Simulation summary

* Si at the Σ11 (113)[1-10] symmetric tilt grain boundary in bcc Mo, 1.01 solute atoms per nm²: RPBE (remark: the same calculation in r2SCAN missed its lab check) segregation energy at the most favorable segregation site, referenced to the lowest-energy bulk Mo site (negative means segregation is favorable) -1.26 eV